Calculated properties

formula; space group; case; observed; theory; remark; result
cubic MgGeFe4O8; #216; neutral Fe vacancy, cell size N_atoms = 28; -; HSE06; -; "M_tot per cell 30 Bohr magnetons; maximum local spin moment 3.999 Bohr magnetons"
monoclinic Sc2TiSiO7; #8; (010) surface plane, 13.0 Å slab; -; HSE06; -; calculated min. direct gap 5.596 eV
BAs; P3m1; -; BAs (F-43m): smallest direct gap 4.12 eV (298 K, ellipsometry); HSE06@PBE; -; calculated min. direct gap 1.099 eV
FeB-type HfSi; -; (010) surface plane, 5.7 Å slab; -; PBE; -; workfunction 3.81 eV
rhombohedral PbBrI; #160; two-dimensional (2D) nanosheet, 2L; -; HSE06@PBE; doubtful; E_vac − E_CBM 3.59 eV
Zr4Ni7Ge6; Im-3m; -; -; SevenNet-l3i5 (machine-learned potential); -; heat of formation -0.69 eV/atom
rhombohedral Y2O3; #167; (0001) surface plane, 7.6 Å slab; -; PBEsol; -; valence band maximum below the vacuum level 4.05 eV
hexagonal ZrTiN2; #187; (11-20) surface plane, 7.6 Å slab; -; PBE; -; workfunction 3.48 eV